Calculated properties

compound & system & theory & remark & lower limit of log10(uptake rate on oxidized TiN / uptake rate on SiO$_{2}$) at 350 °C & upper limit of log10 of the uptake rate on oxidised TiN over that on SiO$_{2}$ at 350 °C \\
\hline
TiN(111) with a monolayer of O occupying the next N sites and an H:O ratio of 1:3 in that layer, versus amorphous SiO$_{2}$ with 4.1 OH per nm² & initial uptake of tricarbonyl(trimethylenemethane)ruthenium after the inhibitor butylphosphonic acid (100 Pa; a layer with a one-molecule gap in each cell wherever it stays), precursor at 10 Pa & transition-state theory on rev-vdW-DF2//r2SCAN+rVV10 (no better than guessing on published processes) & this method missed its lab check on sticking probabilities; first steps on ideal surfaces, not a film's selectivity; one patch of a glass that a learned potential made; the limits are for a further step that takes 1 s or no time; the reference surface relaxed to a lower form; the slab has a lower form; this approach missed its lab check on selectivity; uptake on SiO2 may be too high; uptake on oxidised TiN is rough & 0.3 & 2.5 \\